DFT results

Compound; System; Theory; Remark; Result
reaction Ru(tmm)* + O* → Ru* + CH2C(CH2)CH2O* on Ru(10-15); tmm: trimethylenemethane; harmonic transition-state theory on r²SCAN+rVV10//rev-vdW-DF2; "the same calculation in rev-vdW-DF2 missed its lab check on barriers; only an estimate, as no saddle converged"; "log10 of the forward rate constant in s⁻¹ (200 °C, per site at unit coverages) -13.2; log10 of the forward rate constant in s⁻¹ (300 °C, per site at unit coverages) -8.7; log10 of the forward rate constant in s⁻¹ (400 °C, per site at unit coverages) -5.5; log10 of the backward rate constant in s⁻¹ (300 °C, per site at unit coverages) 2.9"
NHN(ads) → NH(ads) + N(ads) on the Mo(110) surface; -; harmonic transition-state theory on RPBE//rev-vdW-DF2; -; "log10 of the forward rate constant in s⁻¹ (200 °C) 10.2; log10 of the forward rate constant in s⁻¹ (300 °C) 10.7; log10 of the forward rate constant in s⁻¹ (400 °C) 11.1; log10 of the backward rate constant in s⁻¹ (300 °C, per site at unit coverages) -8.7"